[DFT (r2SCAN)] AgV4Se8 [C2/m]: DOS(EF) = 0.27 per eV per atom
[DFT (r2SCAN)] Al2PtNiLa [P4/nmm, tetragonal]: ⟨V_Bader⟩(La) = 21.2 Å3, ⟨V_Bader⟩(Ni) = 20.9 Å3, ⟨V_Bader⟩(Pt) = 34.2 Å3, ⟨V_Bader⟩(Al) = 8.4 Å3
[DFT (r2SCAN)] Rh2FeLa8 [C2/m, monoclinic]: mean atomic volume = 32.8 Å3/atom
[DFT (r2SCAN)] BiAuAg6 [P4/mmm, tetragonal]: Im ε_inter at ħω = 3 eV = 7.4, Im ε_inter at ħω = 5 eV = 4.0